{"formula": "Si(111) capped by a monolayer of H, one on each topmost Si", "case": "etch step (*Si)3Si(OH) + OH(g) → Si-O-Si, with the radical bridging the two atoms whose bond has parted (OH• breaking the Si-Si back bond), lateral cell area of 1.15 nm²", "xc": "r2SCAN+rVV10", "remark": "its electronic state is in doubt", "new Si–O bond length in the product [angstrom]": 1.75}